DFT results

At the DFT (LDA) level, Fe9 Ni1 Pd1 Pt1 (Pm) shows a magnetization M of 2.1 μ_B/atom.
At the r²SCAN+D3(BJ)-ATM level, Al1 N2 W1 (P3m1) shows a volume per atom of 10 A^3/atom.
At the revPBE+D3(BJ) level, Ba1 Cd1 F4 (R-3m) shows a computed energy gap of 3.7 eV.
According to MEAM (force field), Ni (P6/mmm) has a total energy with respect to the face-centered cubic phase of 137.8 meV atom⁻¹.
According to DFT-PBEsol, Bi2 I1 O4 Pr1 (P4/mmm) has a magnetization M of 0.2 μ_B/atom.
According to DFT-PBEsol, As1 O6 Pb2 Ta1 (Amm2) (uniaxial ε_[001] = +2%, ε_⊥ = 0) has a strain-induced change in total energy of 0.829 meV atom⁻¹ and a longitudinal stress in uniaxial tension (+) or compression (−) of 1.253 GPa.
At the DFT-PBE level, O6 Si2 Sn1 (C222) (uniaxial ε_[010] = +3%, ε_⊥ = 0) shows a strain-induced change in total energy of 4.326 meV atom⁻¹ and a longitudinal stress in uniaxial tension (+) or compression (−) of 2.862 GPa.
At the PET-OMat-S (machine-learned potential) level, Al3 Cu2 Ir1 (P4/mmm) shows an incompressibility of 147 GPa.